monoclinic HfO₂, fluorine–carbon complex (F_{O}–C_{O}), charge -1, on the O site with 4 Hf at 2.14 to 2.25 Å and the O site with 3 Hf at 2.04 to 2.14 Å, atom: F with 3 Hf at 2.08 to 2.34 Å, 3 O at 2.54 to 2.68 Å and 1 C at 2.60 Å, part of the defect; r2SCAN meta-GGA; ground-state partial charge on fluorine from Bader analysis -0.79 e
α-cristobalite SiO₂ (101) with silanol number α_OH = 4.9 nm⁻² (single silanols), F atom (in FXe; bonded to Xe) of reacted XeF2 (split into FHOXe (with OH from the slab, with no bond to the surface) and F (on Si)), coverage 0.61 per nm²; r²SCAN on r²SCAN+rVV10 geometries (remark: other products may be lower); initial-state Bader charge of F (no core hole) -0.62 e; Bader charge on core-ionised F, counting the hole's positive charge 0.04 e; ΔN_Bader of the adsorbate (core-hole state minus ground state, overestimates charge transfer) 0.34
pristine (0001) facet of β-phase Si₃N₄, F atom (in F4W; bonded to W; one of 3 alike) of reacted WF6 (split into F4W (on N and Si) and 2 × F (on Si)), coverage 0.67 per nm²; r²SCAN on r²SCAN+rVV10 geometries (remark: the surface is metastable, as it has a lower form; other products may be lower); initial-state Bader charge of F (no core hole) -0.56 e; spread of the F 1s initial-state shifts across like atoms (highest minus lowest) 0.16 eV
bare monoclinic ZrO2(-111), F atom (bonded to Zr of the surface; one of 2 alike) of reacted NF3 (split into NO (with O from the slab, with no bond to the surface) and 3 × F (on Zr)), coverage 0.75 per nm²; r²SCAN on r²SCAN+rVV10 geometries (remark: other products may be lower); initial-state Bader charge of F (no core hole) -0.69 e; Bader charge on core-ionised F, counting the hole's positive charge -0.01 e; ΔN_Bader of the adsorbate (core-hole state minus ground state, overestimates charge transfer) 0.31; spread of the F 1s initial-state shifts across like atoms (highest minus lowest) 0.16 eV
amorphous Al₂O₃ surface with F at an areal density of 7.2 atoms/nm², surface F atom (bonded to Al, and to Hf of the adsorbate; 0.5 Å below the adsorbate-free surface's top heavy atom; one of 2 alike) beside reacted HfCl4 (split into Cl3Hf (on F and O) and Cl (on Al)), coverage 0.90 per nm²; r²SCAN on r²SCAN+rVV10 geometries (remark: one small patch, and a learned potential made the glass; the surface is metastable, as it has a lower form; other products may be lower); initial-state Bader charge of F (no core hole) -0.85 e; Bader charge on core-ionised F, counting the hole's positive charge -0.04 e; spread of the F 1s initial-state shifts across like atoms (highest minus lowest) 0.26 eV
saddle point for F migration into the Ni/Si-terminated (111) surface of NiSi, axes b < a < c, the most weakly bound atom of an adsorbed layer of 5.2 F atoms/nm² (4 per cell), with the others left on the surface, between its most stable site up to 2.15 Å deep and that 2.15 to 4.3 Å deep; rev-vdW-DF2; net Bader charge of F -0.90 e
clean (111) surface of rhodium, F atom (bonded to 3 Rh of the surface) of adsorbed atomic F, coverage 1.01 per nm²; r²SCAN on r²SCAN+rVV10 geometries; initial-state Bader charge of F (no core hole) -0.63 e; Bader charge on core-ionised F, counting the hole's positive charge -0.05 e; ΔN_Bader of the adsorbate (core-hole state minus ground state, overestimates charge transfer) 0.42
clean Si(100)-p(2×2) surface with asymmetric dimers, F atom (bonded to Si of the surface; F-surface Si 1.58 Å; one of 2 alike) of reacted NF3 (split into N (on Si) and 3 × F (on Si)), coverage 0.85 per nm²; r²SCAN on r²SCAN+rVV10 geometries (remark: other products may be lower); initial-state Bader charge of F (no core hole) -0.84 e; Bader charge on core-ionised F, counting the hole's positive charge -0.03 e; ΔN_Bader of the adsorbate (core-hole state minus ground state, overestimates charge transfer) 0.19; spread of the F 1s initial-state shifts across like atoms (highest minus lowest) 0.20 eV
clean (0001) surface of ruthenium, F atom (bonded to 3 Ru of the surface; one of 2 alike) of the adsorbed product of the step WF5* → WF4* + F* (earlier: WF6 dissociates at its bond to F), coverage 0.99 per nm²; r²SCAN on r²SCAN+rVV10 geometries (remark: the product may have lower forms); initial-state Bader charge of F (no core hole) -0.65 e; Bader charge on core-ionised F, counting the hole's positive charge -0.05 e; ΔN_Bader of the adsorbate (core-hole state minus ground state, overestimates charge transfer) 0.46
amorphous InGaZnO₄ surface with OH at an areal density of 6.9 nm⁻², F atom (bonded to Ga of the surface; accepting an H bond from O) of reacted NF3 (split into FNO (with O from the slab, with no bond to the surface), F (on Ga and Zn) and F (on Ga)), coverage 0.86 per nm²; r²SCAN on r²SCAN+rVV10 geometries (remark: one small patch, and a learned potential made the glass; the surface is metastable, as it has a lower form; other products may be lower); initial-state Bader charge of F (no core hole) -0.76 e; Bader charge on core-ionised F, counting the hole's positive charge 0.01 e; ΔN_Bader of the adsorbate (core-hole state minus ground state, overestimates charge transfer) 0.25
bare, unpassivated (001) surface of the C54 polymorph of TiSi₂, F atom (bonded to W; F-W 1.95 Å; one of 2 alike) of intact adsorbed WF6, coverage 0.64 per nm²; r²SCAN on r²SCAN+rVV10 geometries (remark: the thin slab distorts; the surface is metastable, as it has a lower form; at best metastable, as a reacted form is lower); initial-state Bader charge of F (no core hole) -0.67 e; Bader charge on core-ionised F, counting the hole's positive charge -0.01 e; ΔN_Bader of the adsorbate (core-hole state minus ground state, overestimates charge transfer) 0.64; spread of the F 1s initial-state shifts across like atoms (highest minus lowest) 0.06 eV
ordered Hf₀.₅Zr₀.₅O₂ [Pc], nitrogen–fluorine complex (N_{O}–F_{O}), polar orthorhombic phase, Hf and Zr in alternate (001) planes, charge -2, on the O site with 2 Zr at 2.04 to 2.16 Å and 1 Hf at 2.13 Å and the O site with 2 Hf at 2.12 to 2.24 Å and 2 Zr at 2.15 to 2.26 Å, atom: F with 2 Zr at 2.23 to 2.28 Å, 1 Hf at 2.24 Å, 6 O at 2.49 to 2.83 Å and 1 N at 2.83 Å, part of the defect; r2SCAN meta-GGA; ground-state partial charge on fluorine from Bader analysis -0.82 e
sinoite (Si₂N₂O), vacancy–fluorine complex (Va_{O}–F_{O}), charge +1, atom: F with 2 Si at 1.78 to 1.79 Å, part of the defect; r2SCAN meta-GGA; ground-state partial charge on fluorine from Bader analysis -0.92 e
bare cubic TaN(100), distorted, F atom (bonded to Ta of the surface; F-surface Ta 1.88 Å) of reacted NF3 (split into N (on Ta) and 3 × F (on Ta)), coverage 0.65 per nm²; r²SCAN on r²SCAN+rVV10 geometries (remark: the thin slab distorts; the surface is metastable, as it has a lower form; other products may be lower); initial-state Bader charge of F (no core hole) -0.67 e; Bader charge on core-ionised F, counting the hole's positive charge 0.01 e; ΔN_Bader of the adsorbate (core-hole state minus ground state, overestimates charge transfer) 0.34
gaseous silicon difluoride (SiF2), F atom (bonded to Si; one of 2 alike), isolated molecule; r²SCAN on r²SCAN+rVV10 geometries; initial-state Bader charge of F (no core hole) -0.85 e; Bader charge on core-ionised F, counting the hole's positive charge -0.03 e